Ge2SbGaS5 (P3m1) / rev-vdW-DF2 / formation enthalpy: -0.4 eV/atom
TiGeCSi (P3m1) / PET-OMAD-S (machine-learned potential) / formation enthalpy: 0.0 eV/atom
cubic KSnI3 / DFT (PBE) / formation enthalpy: -1.0 eV/atom
LiAg7O4 (R-3m) / MACE-MPA-0 (machine-learned potential) / formation enthalpy: -0.4 eV/atom
TaMoP2Cl2 (P-6m2) / PBE+D3(BJ) / formation enthalpy: -0.4 eV/atom
Ti3Mo2N5 (R-3m) / DFT (PBEsol) / formation enthalpy: -1.3 eV/atom
Ga2Al2N3Sb (Pm) / r2SCAN meta-GGA / formation enthalpy: -0.7 eV/atom
B2 NiAl / revPBE / formation enthalpy: -0.6 eV/atom [experiment: formation enthalpy -120 kJ/mol (B2)]
RuCoCdAl (P4mm) / optB88-vdW (remark: doubtful: it includes the strain energy of another functional's geometry) / formation enthalpy: -0.1 eV/atom
TaPtSe2Te2 (P2/m) / optB88-vdW / formation enthalpy: -0.4 eV/atom
vacancy-ordered double perovskite Rb2SnCl6 / DFT (PBE) (remark: doubtful: it includes the strain energy of another functional's geometry) / formation enthalpy: -1.5 eV/atom [experiment: formation enthalpy -1529 kJ/mol (single crystal, 298 K)]
CdMnSe2 (P3m1) / DFT-LDA / formation enthalpy: -0.4 eV/atom